Computed values

1. monoclinic HfO<sub>2</sub> [#14], tensile loading ∥ [10-1], lateral and shear stresses relaxed, baddeleyite structure, a < b < c, monoclinic angle β = 100°: PBEsol (remark: not checked against measurements; the functionals may not fail in the same way) engineering strain at the peak of the tensile stress–strain curve 11.2 %
2. a-InGaZnO (In:Ga:Zn = 2:1:1), O atom (bonded to 1 In, 1 Ga and 1 Zn; 3.60 Å from the defect) at interstitial H (charge -1; as a hydroxyl; nearest metals In at 2.4 Å, In at 2.6 Å, Zn at 2.6 Å, In at 2.6 Å and In at 3.3 Å): r2SCAN (remark: not checked against measurements; a learned potential made the glass; it may ionize in a larger cell; metals trap two of the electrons, and in HSE06 such forms are almost never as stable as charge +1; without the cell's charged background, about 0.2 eV higher per unit of positive charge; with the core hole its sign may differ) initial-state O 1s core-level binding energy shift relative to the O average in the defect-free film -0.14 eV, initial-state oxygen 1s core-electron binding energy minus that of the same atom without the defect -0.16 eV
3. Hf<sub>0.5</sub>Zr<sub>0.5</sub>O<sub>2</sub>:Al (Pca2₁, 6.25% cation-site substitution, 1.56% of O sites vacant for charge balance), ε = +1% (biaxial), (111) film, Hf<sub>15</sub>Zr<sub>15</sub>Al<sub>2</sub>O<sub>63</sub> SQS supercell, uniform P reversal, oxygen moving across the cation planes via a Pbcm structure: LDA (remark: the same calculation in r2SCAN+rVV10 missed its lab check; real films switch at far lower fields) intrinsic coercive field from the maximum slope of the switching path, forward 17.5 MV/cm, backward-switching intrinsic E<sub>c</sub>, from the steepest gradient of the energy–polarization path 17.8 MV/cm
4. 2H-MoSe2 [P63/mmc], interstitial Na, in the growth that favours it most, with chemical potentials relative to the elements of -1.39 eV for Na: r2SCAN+rVV10 with HSE06 band edges (remark: a lower state may be missing; not checked against measurements) defect formation energy ΔH<sub>D</sub>,q (q = +1, E<sub>F</sub> = E<sub>V</sub>) 0.40 eV, E<sub>form</sub> (E<sub>F</sub> at midgap) 1.10 eV
5. gas-phase dissociative electron attachment e⁻ + SnH3(SMe) → SnH2(SMe) + H⁻: PBE0-D3(BJ)//ωB97X-D3(BJ) (remark: not checked against measurements) 0 K thermochemical threshold energy 2.37 eV
6. gaseous Ca(OH), name: hydroxocalcium: CCSD(T)//ωB97X-D3(BJ) (remark: not checked against measurements) vertical IE 5.56 eV, adiabatic ionization energy 5.49 eV, VEA 0.86 eV, EA_ad 0.90 eV, VDE of the anion 0.91 eV
7. breakdown of Co(CO)<sub>4</sub> already adsorbed on cobalt (0001) into Co(CO)<sub>3</sub>* and CO*: harmonic transition-state theory on r2SCAN+rVV10//rev-vdW-DF2 (remark: the same calculation in rev-vdW-DF2 missed its lab check on barriers; a ligand is bound by another atom than usual; its magnetic state may differ from rev-vdW-DF2's; it probably has a faster way to split; further bonds break past the saddle) log10 of the forward rate coefficient in s⁻¹ at 200 °C 11.9, log10 of the forward rate coefficient in s⁻¹ at 300 °C 12.2, log10 of the forward rate coefficient in s⁻¹ at 400 °C 12.3
8. rhombohedral ZnInGaO<sub>4</sub> [#160], Zr<sub>In</sub> center: DD-RSH-CAM nearest-neighbor Zr-O distance (charge state +1) 2.09 Å, Zr off-site displacement, q = +1 0.21 Å
9. Σ33 (441)[1-10] symmetric tilt grain boundary in fcc Al: r2SCAN (remark: this method missed its lab check) grain-boundary energy γ<sub>GB</sub> 0.59 J/m², ΔV/A 0.36 Å
10. SiCl<sub>3</sub>CH<sub>3</sub> on the Co/Si-terminated (100) surface of CoSi: optB88-vdW//rev-vdW-DF2 (remark: the same calculation in rev-vdW-DF2 missed its lab check on binding energies; an adsorbed state has a lower form, perhaps behind a barrier) ΔG<sub>ads</sub> (harmonic approximation, 200 °C, 10 Pa) 0.48 eV, ΔG<sub>ads</sub> (harmonic approximation, 300 °C, 10 Pa) 0.73 eV, ΔG<sub>ads</sub> (harmonic approximation, 400 °C, 10 Pa) 0.97 eV
11. a-InGaZnO (In:Ga:Zn = 4:2:3), O atom (bonded to 4 Zn; 3.61 Å from the defect) at an O vacancy (charge 0; the missing O was bonded to 1 In, 1 Ga and 2 Zn; nearest metals Ga at 1.7 Å, Zn at 1.9 Å, Zn at 2.0 Å, In at 2.9 Å and Ga at 3.2 Å): LAK on r2SCAN geometries (remark: such values missed their lab check; a learned potential made the glass) ¹⁷O QCC (C_Q) -1.51 MHz
12. Ge, Y<sub>Ge</sub> center, at the experimental lattice parameters, charge state -1: r2SCAN (remark: such values missed their lab check; one k-point can split like atoms by about 0.3 eV) initial-state Ge 2p core-level shift ΔE<sub>B</sub> with respect to the perfect crystal for the atom at 1.5 Å from the defect centre -0.56 eV, average change in germanium 2p binding energy from its perfect-crystal value for 3 atoms 2.5 Å from the defect center (initial-state approximation) -0.23 eV, average change in germanium 2p binding energy from its perfect-crystal value for 3 atoms 3.9 Å from the defect center (initial-state approximation) -0.82 eV, average change in germanium 2p binding energy from its perfect-crystal value for 5 atoms 4.0 Å from the defect center (initial-state approximation) -0.11 eV, average change in germanium 2p binding energy from its perfect-crystal value for 2 atoms 4.6 Å from the defect center (initial-state approximation) -0.08 eV, initial-state Ge 2p core-level binding energy shift relative to the pristine crystal, averaged over 4 atoms at 4.7 Å from the defect center (lower value of 2 inequivalent site types at that distance) -0.28 eV
13. gas-phase electron-impact dissociative ionization e + Fe(CO)(NO) → Fe(CO)⁺ + NO + 2e: r2SCAN-D4//ωB97X-D3(BJ) (remark: not checked against measurements) 0 K thermochemical threshold energy 9.85 eV
14. amorphous SiO2 with 4.1 OH per nm², reaction O-H* + O-SiH3* → (O)2SiH2* + H2 (later ligand exchange; following O-H* + SiH3(NiPr2) → O-SiH3* + HNiPr2; the grafted Si is bonded to one O of the surface), 1.45 nm² cell: ωB97M-V//r2SCAN+rVV10 (remark: not checked against measurements; one patch of a glass that a learned potential made) reaction energy to the separated products -0.71 eV, ΔE<sub>r</sub> to the adsorbed product state, prior to desorption -0.78 eV, E<sub>des</sub> of the gaseous product 0.07 eV
15. Ir(C<sub>2</sub>H<sub>5</sub>)(CO)<sub>3</sub>* + H* → Ir(CO)<sub>3</sub>* + C<sub>2</sub>H<sub>6</sub>* step on the (111) surface of Ir: harmonic transition-state theory on optB88-vdW//rev-vdW-DF2 (remark: the same calculation in rev-vdW-DF2 missed its lab check on barriers; a ligand is bound by another atom than usual; the barrier may be far too high, as the path may not begin at the reactant's lowest pose; only an estimate, as no saddle converged) common logarithm of the rate constant of the forward reaction in s⁻¹ per site, at 200 °C and unit coverages 1.9, common logarithm of the rate constant of the forward reaction in s⁻¹ per site, at 300 °C and unit coverages 4.0, common logarithm of the rate constant of the forward reaction in s⁻¹ per site, at 400 °C and unit coverages 5.4
16. TiN(100) (clean surface), benzotriazole adsorbed, lateral cell area: 1.16 nm²: r2SCAN+rVV10 d<sub>min</sub>(N_molecule–Ti_surface) 2.12 Å, increase in d(N-N) over its gas-phase value for the adsorbed molecule's most stretched N-N bond 10 %, sum of the Bader net atomic charges over the adsorbed molecule -0.96 e
17. organosilicate glass (SiCOH) with CH2 as a quarter of its bridges (modelled as Si32C16O48H32), reaction Si-C + H2 → Si-H + H-C of one molecule with one Si-C bond, at one 1.87 Å bond picked as typical, with the attacked Si bonded to 1 O and 3 C, and the leaving C to 2 H and 2 Si at angles of 109°, 110° and 116° to the bond: PBE0-D3(BJ) on r2SCAN+rVV10 geometries (remark: barely checked against measurements; the glass is a bond-switching model; other bonds change too; probably about 0.2 eV too low, to judge by coupled cluster on molecules) TS energy (relative to the isolated molecule and bare glass) 3.02 eV, activation barrier ΔE‡ referenced to the molecule's most stable precursor state at the bond 3.12 eV
18. amorphous In-Zn oxide (In:Zn = 1:2), Zn atom (bonded to 4 O; 2.77 Å from the defect) at interstitial H (charge +1; as a hydroxyl; nearest metals Zn at 2.4 Å, Zn at 2.6 Å, Zn at 2.6 Å, In at 2.7 Å and Zn at 2.8 Å): r2SCAN (remark: not checked against measurements; a learned potential made the glass; without the cell's charged background, about 0.2 eV higher per unit of positive charge; with the core hole its sign may differ) initial-state Zn 1s core-level binding energy shift relative to the Zn average in the defect-free film 0.15 eV, initial-state zinc 1s core-electron binding energy minus that of the same atom without the defect 0.01 eV
19. a-InGaZnO (In:Ga:Zn = 4:1:1), O atom (bonded to 3 In and 1 Zn; 2.50 Å from the defect) at an O vacancy (charge 0; the missing O was bonded to 3 In and 1 Zn; nearest metals Zn at 1.9 Å, In at 2.0 Å, In at 2.1 Å, In at 2.3 Å and In at 3.7 Å): LAK on r2SCAN geometries (remark: such values missed their lab check; a learned potential made the glass; it may ionize in a larger cell) ¹⁷O QCC (C_Q) 4.33 MHz
20. unimolecular decomposition of CrH<sub>2</sub>(g) to CrH(g) and H(g): PBE0-D3(BJ)//ωB97X-D3(BJ) (remark: not checked against measurements) bond dissociation energy (BDE) at 0 K 1.95 eV
21. clean GaN(0001) surface with gallium adatoms in a (2×2) arrangement, reaction GaCl3(g) → GaCl2* + Cl* (dissociative adsorption; GaCl2 goes to the Ga adatom and Cl to the Ga rest atom) at an adatom and the nearest rest atom (bare Ga and bare Ga), 1.05 nm² slab cell: transition-state theory on RPBE//r2SCAN+rVV10 (remark: r2SCAN+rVV10 missed its lab check on barriers; the saddle may be that of another motion) log₁₀ of the first-order rate constant for reaction from the adsorbed state, in s⁻¹, at 700 °C 10.6, log₁₀ of the first-order rate constant for reaction from the adsorbed state, in s⁻¹, at 900 °C 10.9, log₁₀ of the first-order rate constant for reaction from the adsorbed state, in s⁻¹, at 1100 °C 11.2
22. O vacancy with an extra NH near the interface between amorphous InGaZnO<sub>4</sub> and its amorphous SiO<sub>2</sub> overlayer (structural model 2), 5.7 Å from interface 2 on the amorphous SiO<sub>2</sub> side: HSE06 (remark: one site in one model; shallow levels aren't counted) stable charge state q for any E<sub>F</sub> in the a-InGaZnO<sub>4</sub> gap 0.00 e
23. hcp Os: r2SCAN (remark: not checked against measurements) spin-summed Fermi surface area 54.6 Å⁻², average Fermi velocity 8.47 ×10⁵ m/s, N(E<sub>F</sub>) 0.572 states/(eV atom)
24. clean (0001) surface of ruthenium, (benzene)(1,3-cyclohexadiene)ruthenium adsorbed on a full inhibitor layer of bis(dimethylamino)dimethylsilane (bound by SiMe2(NMe2)2 → SiC6H17N2* + ½ H2; 1.9 per nm²), less one molecule per cell,, lateral cell area 1.57 nm², under 10 Pa of gas: transition-state theory on rev-vdW-DF2//r2SCAN+rVV10 (remark: not checked against measurements; with estimated vibrations) base-10 logarithm of the equilibrium fractional coverage of the intact adsorbate at 250 °C, without reactions 0.0